compound, symmetry, case, method, remark, result
intermediate in the aqueous cleavage of the Si-C bond of SiF3-CH2SiH3 (a cluster model of SiC or SiCO) by HF with H3O⁺, -, "3 further explicit waters, etchant at 1 mol/L, its parts already together, associative path; at this point: adduct", B3LYP-D4/C-PCM, -, Si–C(leaving group) distance 1.849 Å
beta-Ga2O3, C2/m, "Be on Ga's site next to In on Ga's site, charge +1, spin 1, on the Ga site with 4 O at a mean 1.84 Å and the Ga site with 6 O at a mean 2.00 Å, about C1 symmetry, nucleus: Be with 4 O at 1.60 to 1.76 Å, part of the defect, 1.76 Å from the atom with the most spin", HSE06, -, ⁹Be hyperfine tensor principal value of least absolute size 2.18 MHz; ⁹Be hyperfine tensor principal value intermediate in absolute size 2.70 MHz; largest-magnitude principal ⁹Be hyperfine value 4.34 MHz
non-crystalline In–Ga–Zn oxide with [In]:[Ga]:[Zn] = 2:1:3, -, "O atom (bonded to 1 In, 1 Ga and 2 Zn; to 1 In, 1 Ga and 1 Zn without the defect; 3.12 Å from the defect) at an O vacancy holding two H (charge +2; as one H on metal and a hydroxyl; the missing O was bonded to 1 Ga and 3 Zn; nearest metals Zn at 1.9 Å, Zn at 2.0 Å, Zn at 2.3 Å, Ga at 3.1 Å and Zn at 3.4 Å)", LAK on r2SCAN geometries, such values missed their lab check; a learned potential made the glass, ¹⁷O NMR quadrupolar coupling parameter C_Q -3.51 MHz
Cl-terminated Si0.5Ge0.5(100)-(2×1) with one Cl per dimer atom, -, "etch step (*Ge)(*Si)(*SiCl)GeCl + H(g) → (*Si)(*SiCl)GeHCl + *Ge• (H• breaking the Ge-Ge back bond), at a site with one Ge that starts bonded to Cl at 2.16, Si at 2.40, Si at 2.47 and Ge at 2.44 Å, whose 2.44 Å bond breaks, 1.22 nm² cell", r2SCAN+rVV10, one random arrangement of the alloy, Ge–H distance of the newly created bond at the product geometry 1.54 Å
three-N-backbonded Ga dangling bond plus SH near the interface between SiO2 and the polar faces of GaN, -, "0.6 Å from the SiO2/Ga-face GaN(0001) interface (interface 1), on the GaN side", r²SCAN, "one site in one model; the site was built around H, so may be tight; a lower structure may be missing; the passivant also bonds to other atoms; its depth differs with its charge; not checked against measurements", "binding energy (positive if bound) relative to a free SH radical, Fermi level at the VBM of GaN 0.74 eV"
initially bare α-Al2O3(1-102) slab carrying 8.2 adsorbed HF per nm², -, "removal of one surface atom as AlF3(g), cell area 1.22 nm²", r2SCAN+rVV10, not checked against measurements; an upper bound, "energy of removal at the most favourable site found, using surface ligands where any are needed 5.24 eV"
"free-standing HfO2 slab (parent phase: monoclinic P21/c, orientation: (001), cation layers: 6)", -, "2×1, no adsorbates, 2 Sm_Hf + 1 V_O / 53 Å², dopants in the outermost cation layer", r2SCAN+rVV10, not checked against measurements; includes a lasting rearrangement of the host, "mean change on doping in the bond vectors of cation layer 1, counted from the face near the dopants 0.84 Å; mean change on doping in the bond vectors of cation layer 2, counted from the face near the dopants 0.22 Å; mean change on doping in the bond vectors of cation layer 3, counted from the face near the dopants 0.09 Å; mean change on doping in the bond vectors of cation layer 4, counted from the face near the dopants 0.04 Å; mean change on doping in the bond vectors of cation layer 5, counted from the face near the dopants 0.03 Å; mean change on doping in the bond vectors of cation layer 6, counted from the face near the dopants 0.02 Å"
a bilayer of PtSSe (Se-Pt-S from the bottom) on PtSe2 with its upper layer shifted 7/12 of the cell's long diagonal from AbC CbA stacking, -, "sites lettered from the bottom, anions in capitals, strained to a common lattice, AbC AcB is at 1/3", r2SCAN+rVV10, not checked against measurements, stacking energy with respect to AbC AcB 12.12 meV per unit cell; spacing of the atomic planes bounding the van der Waals gap 3.112 Å; ΔV (top vacuum − bottom vacuum) -759.6 mV